Calculated properties

Mo₁₀W₄NbTa (P4/mmm) by DFT (LDA) (remark: doubtful: it includes the strain energy of another functional's geometry) → energy of mixing from NbW2Mo5 and TaW2Mo5 in the I4/mmm structure -0.226 meV/atom